PtIn in P6/mmm, (0001) surface; RPBE; adsorption energy of COOH by RPBE: -0.14 eV; adsorption energy of HCOO by RPBE: -0.69 eV; adsorption energy of COOH less that of HCOO by RPBE: 0.55 eV
Pt-In compound Pt$_2$In$_3$ in P$\bar{3}$m1, (01$\bar{1}$1) surface; RPBE; adsorption energy of COOH by RPBE: -0.28 eV; adsorption energy of HCOO by RPBE: -0.87 eV; adsorption energy of COOH less that of HCOO by RPBE: 0.58 eV